Relaxed structures from a DFT study of the reaction C4H9S* + H2 → Et2S + H* at a full inhibitor layer of diethyl sulfide (bound by Et2S → C4H9S* + ½ H2; 2.7 per nm²) on bare Cu(111)

They can include metastable forms and reference structures, such as a clean host or a free molecule. Learned potentials proposed many of the starting structures, and made any amorphous part.

A slab (C12Cu108H28S3), relaxed in r2SCAN+rVV10 with the first 54 atoms held:
151
Lattice="13.0813 0 0 -6.5407 11.3288 0 0 0 27.5" pbc="T T F"
Cu 2.907 0 6
Cu 7.267 0 6
Cu 11.628 0 6
Cu 0.727 1.259 6
Cu 5.087 1.259 6
Cu 9.448 1.259 6
Cu -1.454 2.518 6
Cu 2.907 2.518 6
Cu 7.267 2.518 6
Cu 0.727 3.776 6
Cu 5.087 3.776 6
Cu 9.448 3.776 6
Cu -1.454 5.035 6
Cu 2.907 5.035 6
Cu 7.267 5.035 6
Cu -3.634 6.294 6
Cu 0.727 6.294 6
Cu 5.087 6.294 6
Cu -1.454 7.552 6
Cu 2.907 7.552 6
Cu 7.267 7.552 6
Cu -3.634 8.811 6
Cu 0.727 8.811 6
Cu 5.087 8.811 6
Cu -5.814 10.07 6
Cu -1.454 10.07 6
Cu 2.907 10.07 6
Cu 1.454 0 8.056
Cu 5.814 0 8.056
Cu 10.174 0 8.056
Cu -0.727 1.259 8.056
Cu 3.634 1.259 8.056
Cu 7.994 1.259 8.056
Cu 1.454 2.518 8.056
Cu 5.814 2.518 8.056
Cu 10.174 2.518 8.056
Cu -0.727 3.776 8.056
Cu 3.634 3.776 8.056
Cu 7.994 3.776 8.056
Cu -2.907 5.035 8.056
Cu 1.454 5.035 8.056
Cu 5.814 5.035 8.056
Cu -0.727 6.294 8.056
Cu 3.634 6.294 8.056
Cu 7.994 6.294 8.056
Cu -2.907 7.552 8.056
Cu 1.454 7.552 8.056
Cu 5.814 7.552 8.056
Cu -5.087 8.811 8.056
Cu -0.727 8.811 8.056
Cu 3.634 8.811 8.056
Cu -2.907 10.07 8.056
Cu 1.454 10.07 8.056
Cu 5.814 10.07 8.056
Cu 6.542 1.25 10.069
Cu 10.897 1.246 10.084
Cu 2.166 1.254 10.116
Cu 0.008 2.518 10.136
Cu 4.339 2.504 10.107
Cu 8.721 2.518 10.095
Cu 2.157 3.749 10.137
Cu 6.549 3.779 10.108
Cu 10.876 3.76 10.112
Cu -0.003 5.021 10.111
Cu 4.351 5.022 10.081
Cu -2.183 6.289 10.103
Cu 2.156 6.279 10.095
Cu 6.544 6.264 10.119
Cu -0.012 7.538 10.058
Cu 8.708 7.535 10.086
Cu 4.365 7.557 10.107
Cu -2.18 8.792 10.099
Cu 2.168 8.807 10.12
Cu 6.509 8.798 10.096
Cu -0.005 10.047 10.098
Cu 4.344 10.036 10.129
Cu -4.377 10.052 10.079
Cu -6.537 11.327 10.11
Cu -2.187 11.318 10.08
Cu 2.184 11.304 10.114
Cu 8.713 5.004 10.156
Cu 11.62 0.005 12.092
Cu 5.105 1.223 12.111
Cu 9.444 1.237 12.108
Cu 7.241 2.469 12.082
Cu 11.613 2.486 12.108
Cu 5.081 3.766 12.111
Cu -1.504 5.032 12.105
Cu 2.915 5.04 12.101
Cu -3.625 6.315 12.124
Cu 5.064 6.271 12.111
Cu 2.909 7.516 12.095
Cu 7.279 7.544 12.1
Cu -3.632 8.791 12.122
Cu 7.285 10.034 12.108
Cu -1.47 10.069 12.128
Cu -3.613 11.261 12.09
Cu 0.7 11.316 12.115
Cu 0.707 1.19 12.205
Cu 2.982 2.484 12.19
Cu 0.664 3.872 12.237
Cu 7.217 5.033 12.246
Cu 0.703 6.333 12.154
Cu -1.463 7.551 12.187
Cu 0.677 8.802 12.155
Cu 2.855 10.073 12.218
Cu 9.454 3.717 12.272
Cu 5.13 8.786 12.263
H -0.012 7.567 13.14
S 1.698 2.147 14.038
C 9.038 3.562 14.237
C 4.973 9.123 14.236
C 0.842 3.693 14.251
H 8.416 2.678 14.421
S 7.961 4.999 14.412
S 3.195 9.426 14.375
H 5.461 10.076 14.471
H 2.608 4.902 14.632
H 7.699 0.206 14.721
H -0.135 3.48 14.69
H 5.088 3.885 14.651
H 4.947 7.077 14.937
H -4.005 10.743 14.871
H 3.964 0.444 14.95
H 10.839 2.719 15.048
H -2.25 4.486 15.031
H 1.08 5.685 15.02
H 6.523 7.867 15.03
H 10.189 0.343 15.057
H 6.215 2.595 15.077
C 1.609 4.729 15.051
C 10.211 3.603 15.203
C 5.448 8.021 15.168
C 5.763 3.523 15.435
C 3.038 0.181 15.468
C 3.059 10.866 15.504
C 2.158 1.396 15.666
C 1.608 11.268 15.684
C 6.804 4.568 15.776
H 1.727 4.449 16.107
H 6.343 5.516 16.062
H 1.019 10.457 16.117
H 1.217 1.153 16.165
H 2.667 2.184 16.223
H 5.268 8.255 16.227
H 8.079 0.809 16.341
H 5.162 3.287 16.319
H 9.893 3.608 16.255
H 3.518 10.565 16.449
H -3.244 11.07 16.434
H 7.449 4.249 16.599
